DFT results

| crystal | space group | case | theory | remark | result |
|---|---|---|---|---|---|
| Cu4Al4TeSe3S4 | P1 | - | DFT (LDA) | doubtful: it includes the strain energy of another functional's geometry | ΔE_mix vs. P4̄ CuAlSeS and P4̄ CuAlTeS 3.704 meV/atom |
| Ca₃Mg₇In₄ | P1̄ | - | hybrid DFT (HSE06) | - | density of states within about 0.4 eV of the Fermi energy 0.386 states/eV per atom |
| gallium tantalate | Pna2₁ | (010)-oriented surface, 4.6 Å film | DFT (r2SCAN) | - | E_vac − E_CBM 4.38 eV |
| In8P7As | Amm2 | neutral In vacancy (site 2 of 6), 32-atom cell | DD-r²SCANH | doubtful: the moment doesn't fit the electron count, so bands are partly filled on this k-mesh | calculated maximum gap around the Fermi energy 0.724 eV; calculated energy of the lowest unoccupied state relative to the highest occupied state 0.000 eV; total spin magnetic moment of the cell 0.750 μB; highest spin moment of any atom 0.125 μB |